[PET-OMat-S (machine-learned potential)] Co8Mn4Ge3Si (R-3m, #166): bulk modulus K = 201 GPa
[GGA-PBEsol] ZnLuGe (P6_3/mmc, #194), on the lattice of LaZnGe: bulk modulus K = 39 GPa
[PET-OMat-S (machine-learned potential)] Zn5Pd2Ba (Immm, #71): bulk modulus K = 36 GPa
[EAM (force field)] Al5PtTi4 (P4/mmm, #123) (remark: doubtful: it relaxed to a cell whose proportions differ from the given one's by over 8%): bulk modulus K = 86 GPa
[PET-MAD-S 1.6 (machine-learned potential)] Ag8TiZr (C2/m, #12): bulk modulus K = 107 GPa
[r²SCAN] YAgCuIn (F-43m): bulk modulus K = 90 GPa
[BLYP] CsBrF2 (P6_3/mmc, #194): bulk modulus K = 13 GPa
[SevenNet-l3i5 (machine-learned potential)] Ga7As4Sb3 (R3, #146), on the lattice of In7As4Sb3: bulk modulus K = 19 GPa
[GGA-PBEsol] LiCaAs (P-6m2, #187): bulk modulus K = 45 GPa
[GGA-PBEsol] iron monoxide (FeO) (I4/mmm, #139) (remark: not the ground state): bulk modulus K = 176 GPa [observed: FeO (wüstite, Fm-3m): bulk modulus 157 GPa (adiabatic, nonstoichiometric oxide)]
[PET-MAD-S 1.6 (machine-learned potential)] GaBPAs (Pmm2, #25): bulk modulus K = 104 GPa
[GGA-PBEsol] V4PbSiN2 (P2/m): bulk modulus K = 180 GPa
[HSE] NiCoAl3 (P3m1, #156): bulk modulus K = 149 GPa
[PET-OMat-S (machine-learned potential)] Mo5Ti3 (P4/mmm, #123), on the lattice of Ti3Co5: bulk modulus K = 455 GPa
[GGA-PBEsol] GaCuBe2Te4 (I-42m, #121): bulk modulus K = 58 GPa
[MACE-MPA-0 (machine-learned potential)] AuKS2O8 (P-1, #2): bulk modulus K = 14 GPa
[WC] In2Se (P-3m1): bulk modulus K = 35 GPa
[GGA-PBEsol] Al3Cu2CoTiScLi (Pm, #6): bulk modulus K = 105 GPa
[PET-MAD-S 1.6+D3(BJ) (machine-learned potential)] Mg5Cd2S4Se3 (R3m, #160): bulk modulus K = 55 GPa
[GGA-PBEsol] InHgPTe (R3m, #160): bulk modulus K = 52 GPa
[GGA-PBEsol] GaHg2RbTe4 (I222, #23), on the lattice of RbHg2InTe4: bulk modulus K = 12 GPa
[GGA-PBEsol] Ba4SSe3 (Cmmm, #65): bulk modulus K = 42 GPa
[PET-OMat-S (machine-learned potential)] Hg2Zn3STe4 (R3m, #160): bulk modulus K = 40 GPa
[PET-MAD-S 1.6 (machine-learned potential)] Ag5Pt3 (R-3m, #166): bulk modulus K = 136 GPa